compound	space group	system	method	remark	result
monoclinic ZrO2	P21/c	Al–Y complex (Al_Zr–Y_Zr), charge -1, spin 1/2, about C1 symmetry, nucleus: Zr with 7 O at 2.03 to 2.35 Å, 2.17 Å from the atom with the most spin	HSE06 hybrid DFT	this charge is never the stable one	e²qQ/h (⁹¹Zr) -36.9 MHz; EFG asymmetry parameter η 0.65; integrated spin magnetization in the atom's Voronoi volume -0.020 electrons; s-projected spin magnetization within the atom's PAW sphere -0.003 electrons; p-orbital spin population in the atom's PAW sphere -0.001 electrons; Nd↑ − Nd↓ in the atom's PAW sphere -0.015 electrons
ordered Hf0.5Zr0.5O2	Pc	Mg–Si complex (Mg_Hf–Si_Hf), polar orthorhombic phase, Hf and Zr in alternate (001) planes, charge -1, spin 1/2, about C1 symmetry, nucleus: Zr with 7 O at 2.10 to 2.22 Å, 2.15 Å from the atom with the most spin	HSE06 hybrid DFT	this charge is never the stable one; the sign means little, as η is near 1	e²qQ/h (⁹¹Zr) -18.9 MHz; EFG asymmetry parameter η 0.92